Calculated properties

* adsorbed Sb monomer on fully Cl-capped Si(111) (one Cl per topmost Si): PBEsol (remark: the same calculation in r2SCAN+rVV10 missed its lab check on barriers; a barrier under about 0.01 eV isn't resolved; the adatom is metastable, as it's lower once it enters or rearranges the surface) hopping diffusion barrier E_hop along the lowest-barrier direction 0.007 eV
* single Fe adatom on 1L-WS₂: rev-vdW-DF2 (remark: the same calculation in r2SCAN+rVV10 missed its lab check on barriers) hopping diffusion barrier E_hop along the lowest-barrier direction 0.883 eV
* single Co atom adsorbed on a pseudomorphic Ir bilayer on Rh(111): PBEsol (remark: not checked against measurements; the added element's arrangement is assumed) hopping diffusion barrier E_hop along the lowest-barrier direction 0.263 eV
* isolated In adatom on the clean, Ti-terminated TiN(111) surface: RPBE (remark: the same calculation in r2SCAN+rVV10 missed its lab check on barriers; the program warned about an electronic state; the slab's magnetism may be an artefact) hopping diffusion barrier E_hop along the lowest-barrier direction 0.072 eV
* adsorbed Ni monomer on Ti(0001) stretched biaxially by 3%: RPBE (remark: not checked against measurements; the adatom is metastable, as it's lower once it enters or rearranges the surface) hopping diffusion barrier E_hop along the lowest-barrier direction 0.140 eV
* a single Co adatom on Zn(0001): RPBE (remark: the same calculation in r2SCAN+rVV10 missed its lab check on barriers; the adatom is metastable, as it's lower once it enters or rearranges the surface; functionals disagree on its spin) hopping diffusion barrier E_hop along the lowest-barrier direction 0.270 eV, adatom–surface atom exchange barrier, E_ex 0.489 eV
* single H atom adsorbed on clean MgO(100): HSE06//r2SCAN+rVV10 (remark: the same calculation in r2SCAN+rVV10 missed its lab check on barriers) hopping diffusion barrier E_hop along the lowest-barrier direction 0.423 eV
* a single P adatom on W(211): r2SCAN+rVV10 (remark: this method missed its lab check on barriers; the program warned about an electronic state; the slab's magnetism may be an artefact) hopping diffusion barrier E_hop along the lowest-barrier direction 0.652 eV, ΔE_hop, second easiest direction 1.153 eV
* single Zn adatom on the Cu(111) surface: PBEsol (remark: the same calculation in r2SCAN+rVV10 missed its lab check on barriers) hopping diffusion barrier E_hop along the lowest-barrier direction 0.055 eV
* a single Si adatom on Pt(111): r2SCAN+rVV10 (remark: this method missed its lab check on barriers; the program warned about an electronic state) hopping diffusion barrier E_hop along the lowest-barrier direction 0.365 eV
* Mg on 1L 1T-ZrS₂ (one adsorbed atom): PBEsol (remark: the same calculation in r2SCAN+rVV10 missed its lab check on barriers) hopping diffusion barrier E_hop along the lowest-barrier direction 0.652 eV
* isolated Pd adatom on clean anatase TiO₂(101): r2SCAN+rVV10 (remark: this method missed its lab check on barriers) hopping diffusion barrier E_hop along the lowest-barrier direction 0.342 eV, ΔE_hop, second easiest direction 0.435 eV
* single Si adatom on the Mo(100) surface: RPBE (remark: the same calculation in r2SCAN+rVV10 missed its lab check on barriers) hopping diffusion barrier E_hop along the lowest-barrier direction 1.524 eV, ΔE_hop, second easiest direction 1.879 eV, adatom–surface atom exchange barrier, E_ex 1.806 eV
* a single W adatom on Ta(110) with Pd in a quarter of its top layer: PBEsol (remark: not checked against measurements; the added element's arrangement is assumed) hopping diffusion barrier E_hop along the lowest-barrier direction 1.337 eV, adatom–surface atom exchange barrier, E_ex 0.993 eV
* single Ta adatom on monolayer h-BN under 1.5% of biaxial tension: HSE06//r2SCAN+rVV10 (remark: the same calculation in r2SCAN+rVV10 missed its lab check on barriers; functionals disagree on its spin) hopping diffusion barrier E_hop along the lowest-barrier direction 0.209 eV
* Co on 1L 1T-PtS₂ (one adsorbed atom): PBEsol (remark: the same calculation in r2SCAN+rVV10 missed its lab check on barriers) hopping diffusion barrier E_hop along the lowest-barrier direction 0.338 eV
* a single Ru adatom on monolayer WSe2 under 3% of biaxial tension: r2SCAN+rVV10 in VASP (remark: this method missed its lab check on barriers) hopping diffusion barrier E_hop along the lowest-barrier direction 1.042 eV
* single Bi adatom on the Os(0001) surface: PBEsol (remark: the same calculation in r2SCAN+rVV10 missed its lab check on barriers) hopping diffusion barrier E_hop along the lowest-barrier direction 0.146 eV
* single S atom adsorbed on clean InAs(110): HSE06//r2SCAN+rVV10 (remark: the same calculation in r2SCAN+rVV10 missed its lab check on barriers) hopping diffusion barrier E_hop along the lowest-barrier direction 0.795 eV, ΔE_hop, second easiest direction 1.367 eV
* isolated Fe adatom on siloxane-terminated α-quartz SiO₂(0001): PBEsol (remark: the same calculation in r2SCAN+rVV10 missed its lab check on barriers) hopping diffusion barrier E_hop along the lowest-barrier direction 0.111 eV, ΔE_hop, second easiest direction 0.117 eV
* a single Ga adatom on monolayer MoS2: rev-vdW-DF2 (remark: the same calculation in r2SCAN+rVV10 missed its lab check on barriers; the program warned about an electronic state) hopping diffusion barrier E_hop along the lowest-barrier direction 0.109 eV
* single adsorbed carbon atom on the uncovered (100) facet of c-TaN in its distorted geometry: r2SCAN+rVV10 (remark: this method missed its lab check on barriers; the adatom is metastable, as it's lower once it enters or rearranges the surface; it may sink or react before it hops; the slab's magnetism may be an artefact; a soft, vacancy-free slab, unlike the real crystal) hopping diffusion barrier E_hop along the lowest-barrier direction 2.076 eV, ΔE_hop, second easiest direction 2.264 eV
* single N atom adsorbed on clean InP(110): r2SCAN+rVV10 (remark: this method missed its lab check on barriers; the adatom is metastable, as it's lower once it enters or rearranges the surface; it may sink or react before it hops; a lower route may have been missed) hopping diffusion barrier E_hop along the lowest-barrier direction 1.612 eV
* single Ir adatom on the Ni(100) surface: RPBE (remark: the same calculation in r2SCAN+rVV10 missed its lab check on barriers) hopping diffusion barrier E_hop along the lowest-barrier direction 1.115 eV, adatom–surface atom exchange barrier, E_ex 0.942 eV